{"compound": "V5MnNa18Cl36", "space_group": "No. 3", "method": "HSE06", "remark": "the magnetic order is undecided", "largest site-resolved magnetic moment [μ_B]": 3.73, "magnetic polarization J [T]": 0.10, "ferromagnetic stabilization energy relative to the lowest competing magnetic order [meV per magnetic atom]": 0.0}
{"compound": "V7HfGd7SiO32", "space_group": "No. 42", "method": "HSE06", "remark": "the magnetic order is undecided", "magnetization M [μB per atom]": 0.15}
{"compound": "Pd2Lu3", "space_group": "No. 139", "method": "r2SCAN+rVV10", "calculated energy band gap [eV]": 0.00}
{"compound": "SnSrS2", "space_group": "No. 166", "method": "r2SCAN+rVV10", "magnetization M [μB per atom]": 0.00}
{"compound": "WC-type molybdenum mononitride", "space_group": "No. 187", "method": "PBEsol", "formation enthalpy [eV atom⁻¹]": -0.50, "observed": "MoN (phase not stated): formation enthalpy = -0.369 eV/atom"}
{"compound": "SnB2O4", "space_group": "No. 60", "method": "HSE06", "calculated energy band gap [eV]": 3.34}
{"compound": "AlGaO3", "space_group": "No. 33", "system": "(010) surface plane", "method": "r2SCAN+rVV10", "electron affinity Eea calculated with a semilocal XC functional [eV]": 3.95, "semilocal ionisation potential IP = E_vac − EV [eV]": 8.33}
{"compound": "KMo2O4F5", "space_group": "P21/m", "method": "HSE06+D3", "volume per atom [Å³/atom]": 14.4}